| formula | functional | result |
|---|---|---|
| Σ = 3 (112) boundary in molybdenum with one O_Mo per 2× cell at the site of large free volume | DFT (r2SCAN) | segregation energy per defect -0.267 eV; excess volume 0.616 Å |
| O-doped Ru (10-11) grain boundary (dopant at interstitial position 1, cell enlarged 2-fold) | PET-MAD (a learned potential, grain ang: 16, relaxed ang: 12) | segregation energy per defect -0.903 eV; boundary energy -0.148 J/m²; excess volume 0.305 Å |
| Cu Σ11(113) GB + C_i (site 1, 2× supercell) | LDA (VASP, on a learned potential's structure) | segregation energy per defect -0.909 eV; boundary energy -0.331 J/m² |
| Σ5(210) grain boundary in Cu with O in hole 1 and S for its roomy atom and S for its tight atom | PET-MAD (a learned potential) | segregation energy per defect -0.453 eV; boundary energy -0.553 J/m²; excess volume 3.14 Å |